First-principles data

Ag2 Mn1 O6 W1 [R3, #146] was studied in GGA-PBEsol, where its volume equals 12.2 Å³/atom.
Within GGA-PBEsol, Fe1 Hf5 Mo4 [P4/mmm, #123] is found to have a volume of 17.2 Å³/atom.